Simulation summary

Crystal & System & Method & Remark & Result \\
\hline
a Si dangling bond (backed by three Si) with added NH2 near the interface of nitrided SiO2 on Si(001) & 1.4 Å into the Si from interface 1 & HISS & one site in one model; the site was built around H, so may be tight; a lower structure may be missing; its depth differs with its charge; not checked against measurements & binding energy with respect to a gas-phase NH2 radical, positive when bound, with charge q = 0 before and after 3.81 eV; NH2 dissociation energy to the free NH2 radical, Fermi level at the valence-band edge of silicon 3.78 eV; energy to remove the bound NH2 as a free radical, with E_F at mid-gap of Si 3.81 eV; NH2-radical binding energy, positive if bound, Fermi level at the conduction-band bottom of Si 3.57 eV \\
a Ge dangling bond (backed by two Si and one Ge) with added NH2 near the interface of SiO2 on relaxed Si0.5Ge0.5(001) & 0.9 Å into the Si0.5Ge0.5 from interface 1 & r²SCAN & one site in one model; the site was built around H, so may be tight; a lower structure may be missing; not checked against measurements & binding energy with respect to a gas-phase NH2 radical, positive when bound, with charge q = 0 before and after 3.16 eV; binding energy of NH2 (positive for bound) referenced to the free NH2 radical, E_F at the valence-band maximum of Si0.5Ge0.5 3.16 eV; NH2 binding energy vs. the free radical, positive when bound, E_F at Si0.5Ge0.5 mid-gap 2.95 eV; binding energy of NH2 (positive for bound) referenced to the free NH2 radical, E_F at the conduction-band minimum of Si0.5Ge0.5 2.65 eV \\